DFT results

Q: What does HSE06 ΔSCF on r²SCAN geometries give for an In atom (neighbours O at 2.12, 2.15, 2.26 and 2.28 Å; H at 1.72 Å; nearest metal Zn at 3.24 Å; 1.72 Å from the defect) at interstitial H (charge -1; as H on metal; nearest metals In at 1.7 Å, Ga at 2.9 Å, In at 2.9 Å, Ga at 3.4 Å and Ga at 3.5 Å) in low-density non-crystalline InGaZnO4 (mass density 5.53 g/cm³) (remark: not checked against measurements; a learned potential made the glass; usually not the lowest form at this charge; includes a lasting rearrangement of the glass; without the cell's charged background, about 0.2 eV higher per unit of positive charge)?
A: The In 3d chemical shift in binding energy, referenced to the average of all In sites in the defect-free film is -0.30 eV.

Task: estimate the DFT-r2SCAN result for Rh in an interstitial position in 4H-silicon carbide (net spin 0 μB at charge +3 and 1 μB at charge +2) (remark: such energies were too low in their lab check).
Answer: vertical transition energy for radiative electron capture, initial charge state +3 1.94 eV and vertical valence-band-to-defect transition energy, initial charge +3 0.67 eV

Q: What does r²SCAN+rVV10 give for the etch step (*O)3SnF + HCl(g) → (*O)2SnClF···*OH (HCl adding across the Sn-O back bond; Sn in place of the reacting Si atom) on (101) surface of α-cristobalite SiO2 with a single-silanol density of 4.9 nm⁻² (1.63 nm² cell) (remark: charges from the smooth valence density)?
A: The net atomic charge of the reacting Sn in the TS from Bader analysis is 2.55 e, the net atomic charge of the reacting O in the TS from Bader analysis is -1.41 e, the net atomic charge of the reacting Cl in the TS from Bader analysis is -0.45 e and the net atomic charge of the reacting H in the TS from Bader analysis is 0.48 e.

Q: What does PBEsol + non-self-consistent spin-orbit coupling on rescaled r²SCAN geometries give for rhodium silicide in P2_13?
A: The DOS_bulk(E_F) is 0.131 states/(eV atom).